First-principles data

At the r²SCAN+rVV10 level, ordered ScI1.5Cl0.5 in C2/m, monoclinic shows a largest spin moment within a sphere of 0.57 μB.
At the DFT (r2SCAN) level, vanadium arsenide (VAs) in Cmcm, orthorhombic shows a largest spin moment within a sphere of 1.56 μB and a best other order less best altermagnet of -221 meV per magnetic atom.
At the r²SCAN+rVV10 level, CoCrS2 in P-4m2, tetragonal shows a largest spin moment within a sphere of 2.61 μB.
According to DFT (r2SCAN), Mn3ZnCN in P-3m1, trigonal has a largest spin moment within a sphere of 3.14 μB.
At the r²SCAN+rVV10 level, Sr2MnSb2 in Pnma shows a largest spin moment within a sphere of 4.22 μB, a mean spin splitting in the top 1 eV of filled states of 0.012 eV and a mean spin splitting in the bottom 1 eV of empty states of 0.009 eV.
At the r²SCAN+rVV10 level, C6H18Cl4MnN2 in P2_1/c, monoclinic shows a largest spin moment within a sphere of 4.39 μB, a mean spin splitting in the top 1 eV of filled states of 0.005 eV, a mean spin splitting in the bottom 1 eV of empty states of 0.004 eV and a best other order less best altermagnet of 0.0 meV per magnetic atom.
According to DFT (r2SCAN), V5S4 in I4/m, tetragonal has a largest spin moment within a sphere of 1.36 μB.
According to DFT (r2SCAN), Y3Co7Al2 in R-3m, rhombohedral has a largest spin moment within a sphere of 1.84 μB.
According to r²SCAN+U, RbU3O9 in Cmmm, orthorhombic has a largest spin moment within a sphere of 0.90 μB.
According to DFT (r2SCAN), SrIrTeO6 in P312 has a largest spin moment within a sphere of 0.46 μB.
At the DFT (r2SCAN) level, Lu3Co in Pnma, orthorhombic shows a largest spin moment within a sphere of 0.38 μB.
According to DFT (r2SCAN), NiAs-type vanadium phosphide has a largest spin moment within a sphere of 1.14 μB and a best other order less best altermagnet of -103 meV per magnetic atom.
According to r²SCAN+U, SrMgFe(PO4)2 in P-1 has a largest spin moment within a sphere of 3.39 μB.
At the DFT (r2SCAN) level, FeRu6Ga5 in Cmmm, orthorhombic shows a largest spin moment within a sphere of 3.02 μB.
According to DFT (r2SCAN), Gd2GeO5 in P2_1/c, monoclinic has a largest spin moment within a sphere of 6.86 μB and a best other order less best altermagnet of -0.2 meV per magnetic atom.
According to DFT (r2SCAN), La2MnN3 in Immm, orthorhombic has a largest spin moment within a sphere of 2.94 μB.